Simulation summary

hexagonal CuBa [P63/mmc, hexagonal]
functional: PBE+D3(BJ)
N(E) within ~0.2 eV of EF: 0.599 states/eV per atom

wurtzite ZnO [P63mc, hexagonal], (10-10) surface plane, d_slab = 11.2 Å
functional: DFT (PBEsol)
electron affinity (EA): 5.00 eV
experimental value: electron affinity = 4.6 eV (single crystal, (10-10) face, sputtered and annealed, extrapolated to time zero after annealing, ARUPS)

triclinic ordered NbAs0.625P0.375 [P1, triclinic]
functional: DFT-LDA
N(E) within ~0.4 eV of EF: 0.292 states/eV per atom

monoclinic CaC2-II, N_C, with 25% nitrogen
functional: PBEsol+D3
computed widest band gap in the vicinity of the Fermi level: 1.561 eV
computed HOMO-LUMO gap: 0.000 eV